First-principles data

Ca2MnO3 (space group Immm, no. 71) (uniaxial [010] strain of +2.4%) was studied in r²SCAN, where its maximum distance from O to its first-shell neighbors equals 2.417 Å and its ⟨ε⊥⟩ equals -0.518 %.